First-principles data

Within DFT-HSE06, Na₂Te₄O₉ [P1̄, triclinic] is found to have a formation energy of -1.18 eV per atom. MgCr₂O₄ [Cmcm, orthorhombic] was studied in r²SCAN+U, where its formation energy equals -2.52 eV per atom. Experiment gives MgCr2O4 (spinel, Fd-3m) a formation enthalpy of -1771.1 kJ/mol (298 K). Within DFT-r2SCAN, Ba₅Ga₆O₁₄ [Cmc2₁, orthorhombic] is found to have a formation energy of -2.50 eV per atom. La₃CuSn₂ [Pnma, orthorhombic] was studied in r²SCAN+rVV10, where its formation energy equals -0.74 eV per atom. Within DFT-HSE06, pyroxene-type BiGaO₃ is found to have a formation energy of -1.54 eV per atom. Within r²SCAN+rVV10, Sr₃GeS₄ [R3m, rhombohedral] is found to have a formation energy of -1.94 eV per atom. Cs₁₂PbHg₁₁Sb₁₂Se₃₆ [Cm, monoclinic] was studied in DFT-HSE06, where its formation energy equals -0.60 eV per atom. Within DFT-r2SCAN, V₂BN [Cmcm, orthorhombic] is found to have a formation energy of -1.09 eV per atom. Within DFT-r2SCAN, Bi₁₆Sn₁₅MoO₅₆ [P1̄, triclinic] is found to have a formation energy of -1.62 eV per atom. Within r²SCAN+rVV10, Tl2Cu2SnS4 [Fmm2] is found to have a formation energy of -0.41 eV per atom. Within DFT-r2SCAN, TiMoN₂ [P6̄m2, hexagonal] is found to have a formation energy of -1.17 eV per atom. Cd₃ClF₅ [R3̄m, rhombohedral] was studied in r²SCAN+rVV10, where its formation energy equals -2.34 eV per atom. ordered LiTe₀.₅S₁.₅ [P2₁/c, monoclinic] was studied in DFT-r2SCAN, where its formation energy equals -0.80 eV per atom. VSi [Cmcm] was studied in DFT-r2SCAN, where its formation energy equals -0.42 eV per atom. LiRh₂Al [Fm3̄m, cubic] was studied in DFT-r2SCAN, where its formation energy equals -0.69 eV per atom. Within DFT-HSE06, AgTa₃O₈ [Ibam, orthorhombic] is found to have a formation energy of -2.58 eV per atom. YNiZn [Pnma] was studied in DFT-r2SCAN, where its formation energy equals -0.43 eV per atom. Within DFT-HSE06, SnMo₂O₈ [P2/c, monoclinic] is found to have a formation energy of -1.76 eV per atom. MgIn3 [Pm-3m] was studied in DFT-r2SCAN, where its formation energy equals -0.07 eV per atom. Within DFT-HSE06, Sr₆La₂Al₅Ta₃O₂₄ [R3̄m, rhombohedral] is found to have a formation energy of -3.22 eV per atom. La4Ir2Te [R-3m] was studied in r²SCAN+D4, where its formation energy equals -1.04 eV per atom. Within DFT-r2SCAN, MgScAlO₄ [P2/m, monoclinic] is found to have a formation energy of -3.39 eV per atom. Within DFT-HSE06, Sr₈BiAl₁₁O₂₄Se₂ [P4̄, tetragonal] is found to have a formation energy of -2.94 eV per atom. Within HSEsol, CsCuSe [Pmma] is found to have a formation energy of -0.82 eV per atom. Pr7ScNb8O32 [C2] was studied in DFT-r2SCAN, where its formation energy equals -3.38 eV per atom. Mg₂HgS₃ [Cmc2₁, orthorhombic] was studied in DFT-r2SCAN, where its formation energy equals -1.17 eV per atom. Cr₃GeC [Cmcm, orthorhombic] was studied in DFT-r2SCAN, where its formation energy equals -0.04 eV per atom. Cu₃O(BO₃)F [P2₁/c, monoclinic] was studied in DFT-r2SCAN, where its formation energy equals -1.40 eV per atom. Within r²SCAN+rVV10, SrCu₂Ga₃ [Cmcm, orthorhombic] is found to have a formation energy of -0.38 eV per atom. ScTi3As2 [I4mm] was studied in DFT-r2SCAN, where its formation energy equals -1.01 eV per atom. GaMo₄Se₄S₄ [F4̄3m, cubic] was studied in DFT-r2SCAN, where its formation energy equals -0.84 eV per atom. Within DFT-r2SCAN, Ti₂PdCu₂ [Immm, orthorhombic] (nonmagnetic calculation) is found to have a formation energy of -0.25 eV per atom.